Calculated properties

Task: estimate the ωB97M-V//ωB97X-D3(BJ) result for the abstraction reaction WF6 + CH3 → WF5 + CH3F in the gas phase (remark: this method missed its lab check on activation energies; strong spin-orbit coupling is left out).
Answer: H(TS) − H(separated reactants) at 298 K on the doublet (S = 1/2) surface 69.5 kJ mol⁻¹

Task: estimate the scalar-relativistic MP2 result for the Cs + Ir system (two neutral atoms in free space) (lowest state found, referenced to the free atoms) (remark: not checked against measurements; lacks spin-orbit coupling, which matters here).
Answer: interaction energy at a separation of 1.2 Å 134.7 eV, interaction energy at a separation of 1.3 Å 84.70 eV, interaction energy at a separation of 1.4 Å 52.84 eV, interaction energy at a separation of 1.5 Å 32.32 eV, interaction energy at a separation of 1.6 Å 19.04 eV and interaction energy at a separation of 1.8 Å 5.047 eV

Q: What does PBEsol give for anatase TiO2 with 4 interstitial H and 1 Ti vacancy in 16 formula units (energetically most favorable arrangement found, stress-free (P-4), referred to the ideal anatase cell with a ≤ b) (remark: the same calculation in r2SCAN+rVV10 missed its lab check)?
A: The frequency of the soft mode polarized along a is 224 cm^-1, the polar soft-mode frequency ω_SM along b is 224 cm^-1, the polar soft-mode frequency ω_SM along c is 246 cm^-1, the ratio of the soft-mode dielectric strength to the ionic permittivity along a is 0.22, the soft-mode fraction of the ionic dielectric tensor component ε_ion,bb is 0.22 and the c-axis soft-mode contribution normalized to the c-axis ionic dielectric constant is 0.11.

Q: What does r2SCAN give for the hcp Ru(0001) / about 10 Å of melt-quenched TiN / hcp Ru(0001) junction (the lowest in energy of 3 small samples, listed from the bottom up, close-packed rows parallel) (remark: this method missed its lab check; a learned potential made the glass)?
A: The unrelaxed work of separation at the weakest rigid cut is 4.15 J m-2, the relaxed W_sep at the weakest rigid cut is 2.00 J m-2, the unrelaxed W_ad, lower Ru/TiN is 4.62 J m-2 and the rigid work of separation between the TiN and the upper Ru is 4.15 J m-2.

Q: What does PBE0-D3(BJ)//ωB97X-D3(BJ) give for the gas-phase reaction Si(OCH3)3(CH2CH2CH3) + Si(OH)(CH3)(OSiH3)2 → Si(CH3)(OSiH3)2(OSi(OCH3)2(CH2CH2CH3)) + CH3OH (second reactant: a molecular model of a silanol beside a methyl; surface modeled: a low-k organosilicate) (remark: not checked against measurements)?
A: The ΔH_rxn at 298 K is -39.4 kJ mol⁻¹.

Q: What does ωB97X-D3(BJ) give for gaseous SbF2Cl (name: chlorodifluoroantimony)?
A: The ZPVE is 0.141 eV.

Q: What does r2SCAN with semicore states give for an O atom (bonded to 1 In and 2 Ga at 1.85 to 2.17 Å) in amorphous In-Ga-Zn-O (In:Ga:Zn = 5:1:6) (undefected host, quenched structure no. 2) (remark: such values missed their lab check; a learned potential made the glass)?
A: The C_Q (e²qQ/h) of ¹⁷O is 3.56 MHz.

Q: What does rev-vdW-DF2 give for the reaction Al(C2H5)(Cp)* → Al(Cp)* + C2H5* on Al/Ir-terminated IrAl(110) (remark: this method missed its lab check; no saddle, as the path falls straight to the products)?
A: The barrier along the proposed path, relative to the adsorbed reactant is 1.28 eV.

Q: What does ωB97M(2)//PBE0-D3(BJ) give for the gas-phase reaction GeH2Cl2 → GeHCl2 + H?
A: The enthalpy of bond dissociation at 298 K is 341.6 kJ mol⁻¹.

Q: What does r2SCAN ΔSCF on r2SCAN+rVV10 geometries give for a surface O atom (bonded to Si, and to Zr of the adsorbate; 0.5 Å below the adsorbate-free surface's top heavy atom; one of 3 alike) beside the adsorbed product of the step O-H* + (O)2ZrCl2* → (O)3ZrCl* + HCl (earlier: ZrCl4 binds at O-H and loses Cl as HCl, then the grafted group loses Cl as HCl to another O-H) on amorphous SiO2 surface at a coverage of 4.1 OH per nm² (areal coverage of 0.69 per square nanometer) (remark: its lab check passed, but had no case like this; one small patch, and a learned potential made the glass; the surface is metastable, as it has a lower form; the product may have lower forms)?
A: The binding energy E_b of the oxygen 1s level with respect to the vacuum level of the surface without adsorbates (calibrated to one measured line) is 537.29 eV, the E_B(O 1s) − E_B(substrate O 1s) is -0.91 eV, the initial-state part of BE(O 1s) − BE(substrate O 1s) is -0.36 eV and the core-hole screening contribution to the O 1s BE shift relative to the substrate signal is -0.55 eV.

Q: What does ωB97M-V/SMD//B3LYP-D4 with 12 explicit outer waters give for aqueous [Ga(C2H3N3)(H2O)5]³⁺ (octahedral, singlet, ligand bound by 1 ring N, protonated at ring N; ligand, in any protonation state: 1,2,4-triazole)?
A: The total intrinsic atomic orbital (IAO) charge on the outer waters is 0.95 e.

Task: estimate the r2SCAN result for an O atom (bonded to 1 Ga and 3 Zn at 1.85 to 2.08 Å) in amorphous In-Ga-Zn oxide (In:Ga:Zn = 3:1:2) (defect-free, quenched sample 3) (remark: such values missed their lab check; a learned potential made the glass).
Answer: C_Q (e²qQ/h) of ¹⁷O 2.02 MHz and quadrupolar asymmetry parameter η_Q 0.66